Simulation summary

Formula & Symmetry & Case & Method & Remark & Surface energy [J/m2] \\
\hline
CrAl$_4$ (110) surface & I4/m, tetragonal & thickness t = 9.1 Å & DFT (PBEsol) & - & 1.65 \\
Zn$_3$Se$_2$Te (100) surface & I-4m2, tetragonal & thickness t = 8.2 Å & r²SCAN+SOC & doubtful: it includes the strain energy of another functional's geometry & 0.35 \\
Pd$_3$As$_2$ (010) surface & Ibam, orthorhombic & thickness t = 20.5 Å & PET-MAD-S 1.6 (machine-learned potential) & - & 0.69 \\
Ti$_4$O$_5$ (001) surface & I4/m, tetragonal & thickness t = 6.2 Å & PET-OMat-S (machine-learned potential) & - & 0.84 \\
BaB$_6$ (barium hexaboride) & Pm-3m, cubic & (110) face, thickness t = 15.0 Å & r2SCAN meta-GGA & - & 2.76 \\
orthorhombic ruthenium diboride (100) surface & - & thickness t = 18.5 Å & HSE06 hybrid DFT & doubtful: it includes the strain energy of another functional's geometry & 2.84 \\
PtNi$_6$Zn$_2$ (100) surface & C2/m, monoclinic & thickness t = 15.1 Å & vdW-DF & doubtful: it includes the strain energy of another functional's geometry & 1.97 \\
Ni$_3$In (100) surface & I4/mmm, tetragonal & thickness t = 7.5 Å & r2SCAN meta-GGA & doubtful: it includes the strain energy of another functional's geometry & 1.78 \\
Y$_4$RuNi$_3$ (110) surface & P4/mmm, tetragonal & thickness t = 4.7 Å & r²SCAN+rVV10 & doubtful: it includes the strain energy of another functional's geometry & 1.38 \\
YPo & Fm-3m & (10-10) surface, 5.1 Å film & r2SCAN meta-GGA & - & 0.31 \\
NiCu$_3$ (11-20) surface & P-6m2, hexagonal & thickness t = 7.5 Å & EAM (force field) & - & 2.39 \\
TiVO$_3$ (010) surface & P2$_1$/m, monoclinic & thickness t = 10.1 Å & DFT (PBEsol) & doubtful: the cell isn't fully relaxed & 1.48 \\
Mg$_4$RhAu$_2$Ag (11-20) surface & R-3m, rhombohedral & thickness t = 6.8 Å & r2SCAN meta-GGA & - & 1.06 \\
Cu$_3$In (100) surface & I4/mmm, tetragonal & thickness t = 9.5 Å & DFT (PBEsol) & - & 1.38 \\
CrSnO$_4$ (100) surface & I-4m2, tetragonal & thickness t = 7.6 Å & r2SCAN meta-GGA & - & 0.88 \\
chalcopyrite MgSnSb$_2$ (110) surface & - & thickness t = 6.9 Å & MACE-MPA-0 (machine-learned potential) & - & 0.40 \\